First-principles data

Q: What does DFT (PBEsol) give for MnFeC2O6 (space group R32) (2 + 2 superlattice) (remark: not the ground state)?
A: The bulk elastic modulus is 118 GPa.

Q: What does PET-OMat-S (machine-learned potential) give for In$_4$Ga$_2$Sb$_3$As$_3$ (space group P$\bar{4}$m2, No. 115) (1 + 1 superlattice)?
A: The bulk elastic modulus is 44 GPa.

Q: What does PET-OMAD-S (machine-learned potential) give for Li$_3$PSe$_2$S$_2$ (space group P$\bar{4}$2m, No. 111) (2 + 2 superlattice)?
A: The bulk elastic modulus is 32 GPa.

Q: What does MACE-MPA-0 (machine-learned potential) give for Sc$_2$ZrAs$_2$SeS (space group Pmmm, No. 47) (1 + 1 superlattice)?
A: The bulk elastic modulus is 78 GPa.

Q: What does SevenNet-l3i5 (machine-learned potential) give for TaNbW$_2$Mo$_2$ (space group Amm2, No. 38) (1 + 1 superlattice)?
A: The bulk elastic modulus is 255 GPa.

Q: What does MACE-MPA-0 (machine-learned potential) give for Ge$_2$SiCAs$_4$O$_2$ (space group P1, No. 1) (1 + 1 superlattice)?
A: The bulk elastic modulus is 31 GPa.

Task: estimate the PET-OMat-S (machine-learned potential) result for LaYNi$_2$C$_4$ (space group Pmm2, No. 25) (1 + 1 superlattice).
Answer: bulk elastic modulus 145 GPa

Task: estimate the PET-OMat-S (machine-learned potential) result for MnPtTeSe (space group Pmma, No. 51) (1 + 1 superlattice) (remark: not the ground state; doubtful: it relaxed to a cell whose proportions differ from the given one's by over 8%).
Answer: bulk elastic modulus 34 GPa

Task: estimate the DFT (PBE) result for zinc-blende SiGe (space group F-43m).
Answer: bulk elastic modulus 74 GPa

Task: estimate the PET-OMat-S (machine-learned potential) result for Ti2NbVCr2N6 (space group P-3m1) (2 + 2 superlattice).
Answer: bulk elastic modulus 257 GPa

Q: What does MACE-MPA-0 (machine-learned potential) give for V$_6$NiSi (space group Pm$\bar{3}$, No. 200) (1 + 1 superlattice)?
A: The bulk elastic modulus is 164 GPa.

Task: estimate the GFN1-xTB (tight binding) result for Al$_4$P$_3$As (space group Amm2, No. 38).
Answer: bulk elastic modulus 70 GPa

Q: What does MACE-MPA-0 (machine-learned potential) give for Nb$_2$AsP (space group Pmn2$_1$, No. 31) (2 + 2 superlattice)?
A: The bulk elastic modulus is 194 GPa.

Task: estimate the MACE-MPA-0 (machine-learned potential) result for CsCaYTe$_3$ (space group Cmcm, No. 63).
Answer: bulk elastic modulus 16 GPa

Task: estimate the PET-OMat-S (machine-learned potential) result for Fe2Co3Ni3 (space group P-4m2).
Answer: bulk elastic modulus 175 GPa

Q: What does PET-OMat-S (machine-learned potential) give for Pb$_2$FeSe$_2$Te (space group P3m1, No. 156)?
A: The bulk elastic modulus is 48 GPa.